amorphous indium gallium zinc oxide with an atomic ratio of In:Ga:Zn = 3:2:1, O atom (bonded to 3 In and 1 Zn; 2.95 Å from the defect) at an O vacancy holding one H (charge -1; as H on metal; the missing O was bonded to 2 In, 1 Ga and 1 Zn; nearest metals Ga at 1.6 Å, In at 2.1 Å, In at 2.2 Å, Zn at 2.9 Å and Zn at 3.0 Å)
functional: r2SCAN
remark: not checked against measurements; a learned potential made the glass; it may ionize in a larger cell; metals trap two of the electrons, and in HSE06 such forms are almost never as stable as charge +1; without the cell's charged background, about 0.2 eV higher per unit of positive charge; with the core hole its sign may differ
initial-state O 1s binding-energy shift (relative to its element's mean in the defect-free film): -0.64 eV
initial-state O 1s binding-energy shift (relative to the same atom without the defect): -0.19 eV

amorphous InGaO_x (In/Ga = 1/2), O atom (bonded to 3 Ga; 3.90 Å from the defect) at an O vacancy with two H 3.5 and 4.1 Å away (charge 0; as two H on metals; the missing O was bonded to 1 In and 2 Ga; the metals nearest to the vacant site are Ga at 2.0 Å, In at 2.0 Å, Ga at 2.3 Å, In at 3.0 Å and In at 3.5 Å)
functional: r2SCAN
remark: not checked against measurements; a learned potential made the glass; with the core hole its sign may differ
initial-state O 1s binding-energy shift (relative to its element's mean in the defect-free film): 0.50 eV
initial-state O 1s binding-energy shift (relative to the same atom without the defect): -0.05 eV